DFT results

crystal & space group & case & functional & average DOS within approximately ±0.4 eV of the Fermi level [states/eV per atom] \\
\hline
Y3Pt8Cu & Cm, monoclinic & neutral missing Pt atom (v_Pt) (site 3 of 4), 36-atom supercell & HSE & 0.413 \\
Sr2Pt4CuAl3 & P-4m2, tetragonal & neutral Al-on-Pt antisite (Al_Pt) (site 2 of 3), 30-atom supercell & WC & 0.423 \\